Computed values

We ran DFT-r2SCAN on Re2FeBa4O12 (C2/m) and found that its largest local spin magnetic moment μ_spin is 3.870 Bohr magnetons.

When RuMnBr6 (C2/m) is calculated with HSEsol, the largest local spin magnetic moment μ_spin is 4.523 Bohr magnetons.

When Gd2CN2O2 (P-3m1) (+0.8% biaxial strain in the (0001) plane) is calculated with vdW-DF2, the largest local spin magnetic moment μ_spin is 6.754 Bohr magnetons.

We ran rVV10 on molybdenum(IV) bromide (C2/m) (+1.6% uniaxial strain along [001]) and found that its largest local spin magnetic moment μ_spin is 0.759 Bohr magnetons, its ΔE vs. the undeformed cell is 0.329 meV/atom and its uniaxial stress σ (positive in tension) is 0.216 GPa.

We ran EV93 on HoSCl (Pmmn) and found that its largest local spin magnetic moment μ_spin is 3.807 Bohr magnetons.

When MgFeC2O6 (R-3) is calculated with TASK, the largest local spin magnetic moment μ_spin is 3.666 Bohr magnetons.

In the lab, NiF2 (tetragonal, P42/mnm) shows an ordered moment of 2 μB (for Ni, 23 K). When PdF2-type NiF2 (Pa-3) (spins parallel) is calculated with DFT-HSE06, the largest local spin magnetic moment μ_spin is 1.805 Bohr magnetons.

We ran r2SCAN+rVV10 on MoLi2NaO4 (I-42m) and found that its largest local spin magnetic moment μ_spin is 0.736 Bohr magnetons.

We ran rVV10+SOC on ferric oxychloride (P2/c) and found that its largest local spin magnetic moment μ_spin is 3.583 Bohr magnetons and its largest absolute orbital contribution to an atom's magnetic moment is 0.031 Bohr magnetons.

We ran DFT-HSE06 on C8H32B6CrO2 (P21/c) (at 1.5 GPa) (remark: not the ground state; doubtful: the cells may be in different spin or electronic states, so their differences needn't come from the stated change) and found that its largest local spin magnetic moment μ_spin is 3.139 Bohr magnetons.

When Fe3N8 (R-3m) (spins 120° order) is calculated with WC, the largest local spin magnetic moment μ_spin is 0.924 Bohr magnetons and the energy relative to the FM-initialized state is 55.46 meV per Fe atom.

When V2CrS4Se2 (P3m1) (+2.25% biaxial strain in the (0001) plane, other dimensions held) is calculated with DFT-HSE06 (remark: doubtful: the cells may be in different spin or electronic states, so their differences needn't come from the stated change), the largest local spin magnetic moment μ_spin is 1.223 Bohr magnetons.